Formula, Space group, System, Theory, Remark, Result
CdZnTe2, P3m1, "+1.5% biaxial strain in the (0001) plane, other dimensions held", PBEsol+D3, -, "hole mass (harmonic mean over directions) 0.214 m_e; energy relative to the unstrained cell 4.929 meV/atom; mean in-plane stress, positive in tension 1.667 GPa"
CdSnO2, P4mm, -, rev-vdW-DF2, -, hole mass (harmonic mean over directions) 0.725 m_e
rutile tin(IV) oxide, P42/mnm, (001) in-plane biaxial strain of +1%, DFT-PBE, -, "hole mass (harmonic mean over directions) 1.490 m_e; energy relative to the unstrained cell 1.809 meV/atom; mean in-plane stress, positive in tension 2.539 GPa"
InSe, -, "sheet, +4.8% biaxial strain in its plane", DFT (LDA), doubtful, hole mass (harmonic mean over directions) 1.772 m_e
zinc blende aluminium arsenide, F-43m, -, DFT-PBE, -, hole mass (harmonic mean over directions) 0.239 m_e
calcium monoselenide, Fm-3m, using the PbSe cell parameters, rev-vdW-DF2, -, hole mass (harmonic mean over directions) 0.416 m_e
ScInN2, Cmmm, -, DFT-PBEsol, doubtful, hole mass (harmonic mean over directions) 0.542 m_e
Sr2SnTiO6, Pmm2, -, LAK, doubtful, hole mass (harmonic mean over directions) 1.146 m_e
Pb5SSe2Te2, R3m, (0001) in-plane biaxial strain of +2.4%, optB88-vdW, -, "hole mass (harmonic mean over directions) 0.149 m_e; energy relative to the unstrained cell 7.396 meV/atom; mean in-plane stress, positive in tension 1.524 GPa"
anti-CdCl2-type dicesium oxide, -, under 4 GPa pressure, DFT-PBE, -, hole mass (harmonic mean over directions) 1.331 m_e
Cs2InAlH6, Fm-3m, -, DFT-PBEsol, doubtful: the gap is so narrow that the bands may be inverted, hole mass (harmonic mean over directions) 0.232 m_e
RbAgO, I4/mmm, -, DFT (LDA), doubtful, hole mass (harmonic mean over directions) 2.857 m_e
ScLaBiFeO6, R3, -, DFT-PBE, doubtful, hole mass (harmonic mean over directions) 5.522 m_e
ScPb2TaO6, Pmm2, -, optB88-vdW, doubtful, hole mass (harmonic mean over directions) 0.550 m_e
SrSi6N8, Imm2, +1.5% shear deformation between [001] and [100], DFT-PBEsol, -, hole mass (harmonic mean over directions) 1.485 m_e; energy relative to the unstrained cell 0.969 meV/atom; shear stress 1.760 GPa
GaAl3N2P2, Pm, -, DFT (LDA), -, hole mass (harmonic mean over directions) 0.428 m_e